First-principles data

CaHe2TiF6 [Fm-3m] was studied in PET-MAD-S 1.6 (machine-learned potential), where its polycrystalline P-wave velocity equals 6.091 km/s, its polycrystalline transverse sound velocity equals 3.258 km/s and its elastic Debye temperature θ<sub>D</sub> equals 446.1 K. BaSr<sub>3</sub>Pd [Pm-3m] was studied in PET-OMat-S (machine-learned potential), where its polycrystalline P-wave velocity equals 2.974 km/s, its polycrystalline transverse sound velocity equals 1.649 km/s and its elastic Debye temperature θ<sub>D</sub> equals 151.4 K. Within HSE06, Ba<sub>3</sub>PtAu<sub>2</sub>As<sub>3</sub> [R32] is found to have a polycrystalline P-wave velocity of 3.510 km/s, a polycrystalline transverse sound velocity of 1.954 km/s and an elastic Debye temperature θ<sub>D</sub> of 215.7 K. Sr<sub>2</sub>Mg<sub>2</sub>CdAgSn<sub>4</sub> [C222] was studied in r²SCAN, where its polycrystalline P-wave velocity equals 3.754 km/s, its polycrystalline transverse sound velocity equals 2.077 km/s and its elastic Debye temperature θ<sub>D</sub> equals 228.8 K. Within PBEsol, BaCaPt2O6 [Amm2] is found to have a polycrystalline P-wave velocity of 5.133 km/s, a polycrystalline transverse sound velocity of 2.624 km/s and an elastic Debye temperature θ<sub>D</sub> of 378.1 K. SnGeSi8 [Cm] was studied in PET-OMat-S (machine-learned potential), where its polycrystalline P-wave velocity equals 6.780 km/s, its polycrystalline transverse sound velocity equals 4.034 km/s and its elastic Debye temperature θ<sub>D</sub> equals 474.7 K. Within SG4, MgLa<sub>3</sub>O [Pm-3m] is found to have a polycrystalline P-wave velocity of 4.249 km/s, a polycrystalline transverse sound velocity of 2.427 km/s and an elastic Debye temperature θ<sub>D</sub> of 272.2 K. Within PET-MAD-S 1.6 (machine-learned potential), W<sub>6</sub>SiAs [Pm-3] is found to have a polycrystalline P-wave velocity of 4.986 km/s, a polycrystalline transverse sound velocity of 2.787 km/s and an elastic Debye temperature θ<sub>D</sub> of 374.6 K. CuPSe [Pmn2<sub>1</sub>] was studied in PBEsol, where its polycrystalline P-wave velocity equals 4.650 km/s, its polycrystalline transverse sound velocity equals 2.051 km/s and its elastic Debye temperature θ<sub>D</sub> equals 268.1 K. Within PBEsol, ordered In<sub>0.25</sub>Al<sub>0.25</sub>Ga<sub>0.5</sub>As<sub>0.5</sub>Sb<sub>0.5</sub> [Pm] is found to have a polycrystalline P-wave velocity of 4.280 km/s, a polycrystalline transverse sound velocity of 2.389 km/s and an elastic Debye temperature θ<sub>D</sub> of 264.0 K. Ca2Ge2TeSe3 [Pm] was studied in PBEsol, where its polycrystalline P-wave velocity equals 4.463 km/s, its polycrystalline transverse sound velocity equals 2.605 km/s and its elastic Debye temperature θ<sub>D</sub> equals 294.2 K. Within PET-OMAD-S (machine-learned potential), V<sub>2</sub>MoCr [Fm-3m] is found to have a polycrystalline P-wave velocity of 5.876 km/s, a polycrystalline transverse sound velocity of 2.459 km/s and an elastic Debye temperature θ<sub>D</sub> of 352.3 K.